Computed values

## IrO5W (Amm2), Mo-for-W substitution (MoW), 1 of 4 replaced
PET-OMAD-S (machine-learned potential) results
substitution energy: 0.56 eV

## Ge3N8Si3 (R3), Se-for-N substitution (SeN) (next to 3 Si), 1 of 16 replaced
SevenNet-l3i5+D3(BJ) (machine-learned potential) results
substitution energy: 4.02 eV

## C3GeSi4 (P-43m), Sn-for-Si substitution (SnSi), 1 of 16 replaced
DFT-LDA results
remark: doubtful: it includes the strain energy of another functional's geometry
substitution energy: 1.72 eV

## GeSi3 (R3m), P substituting for Si (next to 3 Ge and 1 Si), under +1.5% of biaxial strain in the (0001) plane ({111} on the underlying cubic axes), 1 in 21
GGA-PBE results
substitution energy: 0.32 eV

## C15 CaPt2, Na-for-Ca substitution (NaCa), 1 of 8 replaced
PET-MAD-S 1.6 (machine-learned potential) results
substitution energy: 1.37 eV

## Se3TeW2 (P3m1), Ta-for-W substitution (TaW) (next to 6 Se), 1 of 8 replaced
PBE+D3(BJ) results
substitution energy: -0.87 eV

## Ir2NiRuSi8 (Cmmm), Zn-for-Ir substitution (ZnIr), 1 of 4 replaced
DFT-LDA results
remark: doubtful: it includes the strain energy of another functional's geometry
substitution energy: 2.30 eV

## Hf2TiNbN4 (P2/m), Ta substituting for Hf (site 2 of 2), 1 in 8
PET-OMat-S (machine-learned potential) results
substitution energy: 1.78 eV

## PdRuSi4 (R-3m), Ge-for-Si substitution (GeSi) (10-fold site), 1 of 16 replaced
DFT-LDA results
remark: doubtful: it includes the strain energy of another functional's geometry
substitution energy: 0.46 eV

## diamond-cubic Ge (Fd-3m), P substituting for Ge, 1 in 54
PET-OMAD-S (machine-learned potential) results
substitution energy: 0.33 eV

## WMo3S5Se3 (Cm), Cr substituting for Mo (site 1 of 3), 1 in 6
GGA-PBE results
remark: doubtful: it includes the strain energy of another functional's geometry
substitution energy: 0.86 eV

## AlC2InTi4 (P-6m2), N-for-C substitution (NC), 1 of 8 replaced
PET-MAD-S 1.6 (machine-learned potential) results
substitution energy: -1.98 eV

## Co7Si6Zr4 (Im-3m), Cu-for-Co substitution (CuCo) (6-fold site), 1 of 14 replaced
GGA-PBE results
remark: doubtful: it includes the strain energy of another functional's geometry
substitution energy: 1.38 eV

## Hf4CN2 (I4/mmm), O substituting for N, 1 in 10
r²SCAN results
substitution energy: -1.49 eV

## Al2NbNi (I-4m2), Zn-for-Al substitution (ZnAl) (site 1 of 2), 1 of 18 replaced
GGA-PBE results
substitution energy: 0.64 eV

## rock salt niobium(IV) carbide (Fm-3m), Ta-for-Nb substitution (TaNb), 1 of 16 replaced
GGA-PBEsol results
substitution energy: -0.09 eV

## beta-silicon nitride, S-for-N substitution (SN) (site 1 of 2), 1 of 16 replaced
GGA-PBEsol results
remark: doubtful: it includes the strain energy of another functional's geometry
substitution energy: 4.92 eV

## Al3Ga5Se8 (P3m1), Si-for-Al substitution (SiAl) (site 2 of 3), 1 of 12 replaced
r²SCAN+rVV10 results
remark: doubtful: it includes the strain energy of another functional's geometry
substitution energy: 2.41 eV

## BaAl4 (I4/mmm), Ge substituting for Al (5-fold site), under +1.5% of biaxial strain in the (001) plane, 1 in 20
LAK results
remark: doubtful: it includes the strain energy of another functional's geometry
substitution energy: 0.03 eV

## S2Se2VW (P-6m2), P-for-Se substitution (P_Se), 1 of 8 replaced
PBE+D3(BJ) results
substitution energy: 1.34 eV

## bcc indium, substitutional Pb dopant (PbIn), 1 of 32 replaced
r²SCAN results
substitution energy: 0.11 eV

## Co2Fe3Ni (P4/mmm), Cu-for-Ni substitution (CuNi), 1 of 4 replaced
MACE-MPA-0 (machine-learned potential) results
substitution energy: 0.49 eV

## lithium orthotitanate (Cmcm), vanadium-for-Ti substitution, 1 of 4 replaced
AM05 results
remark: doubtful: it includes the strain energy of another functional's geometry
substitution energy: 2.53 eV

## diamond (carbon), substitutional Si dopant (SiC), 1 of 54 replaced
PET-OMat-S+D3(BJ) (machine-learned potential) results
substitution energy: 4.19 eV

## lead aluminate (Ama2), Ga-for-Al substitution (GaAl), 1 of 12 replaced
SevenNet-0 (machine-learned potential) results
substitution energy: 2.95 eV

## C3Ti4 (R-3m), Zn-for-Ti substitution (ZnTi) (site 2 of 2), 1 of 16 replaced
optB88-vdW results
remark: doubtful: it includes the strain energy of another functional's geometry
substitution energy: 1.97 eV

## Ga3InTe4 (P3m1), Sn-for-In substitution (SnIn), 1 of 4 replaced
rev-vdW-DF2 results
remark: doubtful: it includes the strain energy of another functional's geometry
substitution energy: 0.71 eV

## N3NbTa2 (P-6), S-for-N substitution (SN), 1 of 18 replaced
GGA-PBEsol results
remark: doubtful: it includes the strain energy of another functional's geometry
substitution energy: 3.83 eV

## WTe2, Re substituting for W in a sheet, 1 in 12
DFT-LDA results
remark: doubtful: it includes the strain energy of another functional's geometry
substitution energy: 0.99 eV

## GaIn2Te3 (P-3m1), S-for-Te substitution (STe) (next to 6 In), 1 of 12 replaced
r²SCAN results
substitution energy: -0.04 eV

## Hf3TiC4 (R-3m), N substituting for C (next to 3 Hf and 3 Ti), 1 in 16
SevenNet-0 (machine-learned potential) results
substitution energy: -2.09 eV

## hexagonal indium(III) nitride, Mg-for-In substitution (MgIn), 1 of 18 replaced
MACE-MPA-0 (machine-learned potential) results
substitution energy: -1.35 eV